Simulation summary

formula  symmetry  case  theory  result
Y2Rh3PdIn2  P3m1  neutral palladium-on-yttrium antisite defect (next to 6 In, 1 Pd and 7 Rh), 32-atom cell, from the pure elements  GGA-PBEsol  formation enthalpy 2.54 eV
Rb3Cd2Cl7(001) surface  I4/mmm  13.1 Å film  r²SCAN  surface energy γ 0.11 J m⁻²